Calculated properties

PBEsol gives antipolar o-Hf0.5Zr0.5O2 (Pbca) with Ti substituted at 6.25% of the cation sites (clamped to the polar phase's (001) plane at +2% biaxial strain, in its own lowest orientation, one quasi-random Hf15Zr15Ti2O64 cell) (remark: not checked against measurements) a shortest edge of the pseudocubic cell of 4.907 Å, a middle edge of the pseudocubic cell of 5.114 Å and a longest edge of the pseudocubic cell of 5.338 Å.
LDA gives antipolar orthorhombic (Pbca) Hf0.5Zr0.5O2 with Sn on 18.8% of the cation sites (stress-free, one quasi-random Hf13Zr13Sn6O64 cell) (remark: not checked against measurements) a shortest edge of the pseudocubic cell of 4.970 Å, a middle edge of the pseudocubic cell of 5.019 Å and a longest edge of the pseudocubic cell of 5.188 Å.
r²SCAN+rVV10 predicts that tetragonal (P42/nmc) HfO2 with Y on 12.5% of the cation sites and compensating vacancies on 3.12% of the O sites (clamped to the polar phase's (001) plane at 0% biaxial strain, in its own lowest orientation, one quasi-random Hf28Y4O62 cell) (remark: not checked against measurements; the tetragonal cell is distorted, and is tetragonal only on average) has a shortest edge of the pseudocubic cell of 5.057 Å, a middle edge of the pseudocubic cell of 5.099 Å and a longest edge of the pseudocubic cell of 5.244 Å.
PBEsol predicts that monoclinic (P21/c) ZrO2 with Lu on 6.25% of the cation sites and compensating vacancies on 1.56% of the O sites (stress-free, one quasi-random Zr30Lu2O63 cell) (remark: not checked against measurements) has a shortest edge of the pseudocubic cell of 5.144 Å, a middle edge of the pseudocubic cell of 5.217 Å and a longest edge of the pseudocubic cell of 5.306 Å.